Computed values

α-quartz SiO2 (P3221), F on O's site next to Mg on Si's site, charge 0, spin 1/2, about C1 symmetry, nucleus: O with 2 Si at 1.60 to 1.62 Å, 2.56 Å from the atom with the most spin by PBEsol on HSE06 geometries (remark: HSE06, which gave the structure, may spread the hole too far) -> isotropic ¹⁷O hyperfine coupling a -4.06 MHz, axial ¹⁷O hyperfine coupling b (A∥ = a + 2b) -8.28 MHz, quadrupole coupling eQVzz/h of ¹⁷O -4.60 MHz, net spin on the atom (in its Voronoi cell) 0.049 electrons